Computed values

Mo1 N1 (space group Pnma), P_i defect, P on the N site with the host atom pushed off it, p(PH3) = p(H2) = 1 bar, assuming no compound formation by r²SCAN (remark: not checked against measurements; the defect's cell may have distorted, which slightly raises its energy; the small cell strains the interstitial, raising its energy) -> common logarithm of the equilibrium P-to-host atom ratio in solid solution at 100 °C -60.4, common logarithm of the equilibrium P-to-host atom ratio in solid solution at 400 °C -33.2, common logarithm of the equilibrium P-to-host atom ratio in solid solution at 800 °C -20.5
the gas-phase dissociation Mg(SMe)2⁺ → Mg(SMe) + SMe⁺ (rearranged) by ωB97M-V//ωB97X-D3(BJ) (remark: not checked against measurements) -> dissociation energy (T = 0 K) 2.60 eV
bare Cu(110), band of the antisymmetric N-C stretch of CH3 bonded to N (mixed with the rock of CH3 bonded to N; one mode per cell) at the reacting site after the step SiMe3(NMe2) → SiMe3* + NMe2*, 1.1 nm² cell by rev-vdW-DF2 (remark: such values missed their lab check in r2SCAN+rVV10; the product may have lower forms) -> harmonic wavenumber 1119 cm^-1
the aqueous cleavage of the Si-O bond of Si(OH)F2-OH by HF2⁻, 3 further explicit waters, etchant at 1 mol/L, associative path by LC-ωPBE-D3(BJ)/SMD//B3LYP-D4 (remark: this method missed its lab check) -> Gibbs free energy barrier at 25 °C (largest rise from the reactants or any preceding minimum) 31.4 kJ/mol, log10 of the Eyring rate constant per bond (s⁻¹) at 25 °C and 1 M etchant 7.3